Simulation summary

When the removal of one surface atom as Si(g) on initially clean Si(100)-p(2×2) with buckled dimers after adsorption of 0.8 S atoms per nm² (A = 1.18 nm² per surface cell) is calculated with RPBE//r²SCAN+rVV10 (remark: not checked against measurements; an upper bound), the lowest-energy removal cost among the sites examined, any ligands taken off the surface is 4.27 eV.
We ran rev-vdW-DF2 on CH2CCHNCH2 adsorbed on Al/Cu-terminated θ-CuAl2(101) and found that its closest C(ads)–Al(surf) contact is 2.05 Å, its closest C(ads)–Cu(surf) contact is 2.01 Å, its closest N(ads)–Al(surf) contact is 1.89 Å, its maximum C-C bond length within the adsorbate is 1.52 Å and its longest carbon-nitrogen bond length in the adsorbate is 1.46 Å.
We ran LAK ΔSCF on r²SCAN geometries on a Zn atom (with a share of the trapped electrons; neighbours O at 1.90 and 2.05 Å; nearest metal Zn at 2.39 Å; 1.72 Å from the defect) at an O vacancy (charge 0; the missing O was bonded to 1 In and 3 Zn; nearest metals Zn at 1.7 Å, Zn at 1.8 Å, In at 2.2 Å, Zn at 2.7 Å and In at 3.0 Å) in indium zinc oxide (amorphous, 1 In per 2 Zn) (remark: not checked against measurements; a learned potential made the glass; it may ionize in a larger cell; includes a lasting rearrangement of the glass) and found that its Zn 2p binding energy relative to the average for zinc in the defect-free film is 0.14 eV.
When the Y–Y complex (Y_La–Y_La) in hexagonal La₂O₃ (space group P3̄m1, trigonal) (charge -1, spin 1/2, about C1 symmetry, nucleus: La with 7 O at 2.34 to 2.93 Å, 3.79 Å from the atom with the most spin) is calculated with r²SCAN on HSE06 geometries (remark: the defect's images may have set the spin's place; the isotropic part lacks core polarization), the ¹³⁹La isotropic hyperfine coupling constant is 3.18 MHz and the anisotropic HF constant b of ¹³⁹La (defined by A∥ = a + 2b) is 4.72 MHz.
We ran a mean-field microkinetic model on r²SCAN+rVV10//rev-vdW-DF2 (worse than guessing on published processes) on thermal ALD of Mo2N on Mo/N-terminated β-Mo2N(001) from MoCl4, then (CH3)2NNH2 (doses: 10 Pa for 2 s then 100 Pa for 10 s, with 5 s purges) (remark: this model missed its lab check; the model lacks some of a nitride's states, so a lack of growth may be false; no growth of Mo2N, with solid C favoured; that may be false, as this functional puts deposition too far uphill; not yet steady) and found that its net Mo GPC at 300 °C is 0.00 atoms/nm² and its net N GPC at 300 °C is 0.030 atoms/nm².
We ran r²SCAN+rVV10//rev-vdW-DF2 on N₂O(ads) on PF₃-precovered Ir(111) with a PF₃ areal density of 2.9 × 10^14 cm⁻² (lateral cell area: 1.03 nm²) (remark: the same calculation in rev-vdW-DF2 missed its lab check on clean surfaces) and found that its ΔE_ads (negative for stable adsorption) is -0.82 eV and its adsorption energy relative to that on the clean surface (positive = destabilized) is -0.07 eV.
We ran ωB97X-D3(BJ) on the homogeneous gas reaction in which HfHF₃ and AlH₃ swap ligands to yield HfH₂F₂ and AlH₂F and found that its entropy change of the reaction at 298 K and 1 bar is 14.6 J/(mol K) and its ΔZPVE from reactants to products is 1.9 kJ mol⁻¹.
When Ca on Al's site next to F on O's site in alpha-Al2O3 (space group R-3c) (charge -1, spin 1/2, about C1 symmetry, nucleus: O with 4 Al at 1.86 to 1.99 Å, 1.88 Å from the atom with the most spin) is calculated with DD-PBE0 on HSE06 geometries (remark: this charge is never the stable one), the isotropic hyperfine parameter a for ¹⁷O is -99.0 MHz, the axial component of the ¹⁷O hyperfine tensor, (A∥ − A_iso)/2 is -6.22 MHz, the e²qQ/h for ¹⁷O is 2.07 MHz and the spin-up minus spin-down electron count in the atom's Voronoi cell is 0.067 electrons.
We ran DD-RSH-CAM on an Ir dopant on an Al site in indium aluminum arsenide In₃AlAs₄ (space group P4̄3m, cubic) (ordered alloy) (remark: spin-orbit coupling matters here, and is left out; less sure for a partly filled d or f shell; a charge may not be stable) and found that its (2+/+) CTL above the VBM is 0.28 eV and its (2+/+) CTL below the CBM is 0.87 eV.
When the band of the C-H stretch of CH3 bonded to N (the higher in wavenumber of 2 such; 2 modes per cell) at the reacting site before the step NMe2* + H* → HNMe2 (earlier: HNMe2 dissociates at a bond to H) on bare Rh(111) (1.0 nm² cell) is calculated with rev-vdW-DF2 (remark: not checked against measurements), the IR band intensity per simulation cell (electric field along the surface normal) is 40 km/mol.
We ran PBE0-D3(BJ)/SMD//B3LYP-D4 on the aqueous cleavage of the Si-C bond of SiF3-CH2Si(OH)3 (a cluster model of SiC or SiCO) by HF (3 further explicit waters, etchant at 1 mol/L, associative path) (remark: this method missed its lab check; the change with temperature is unreliable) and found that its base-10 logarithm of the per-bond Eyring rate in s⁻¹ at 80 °C and an etchant concentration of 1 mol L⁻¹ is -8.1.
When a vacuum-separated Hf₀.₅Zr₀.₅O₂ (100) slab containing 6 cation planes and constructed from the nonpolar orthorhombic structure (space group Pbcn) (indexed using lattice parameters 4.9, 5.7 and 5.2 Å, Hf planes alternating with Zr planes, 1 O-to-NH exchange(s) per 30 Å² on each of the two surfaces) is calculated with one-shot HSE06 on r²SCAN+rVV10 orbitals and geometries (remark: not checked against measurements; the bare film is only metastable; it may have no barrier to the lower form; only metastable), the ΔE_rxn of the bare slab with NH₃, evolving H₂O, per O exchanged for NH (negative if exothermic) is 1.133 eV.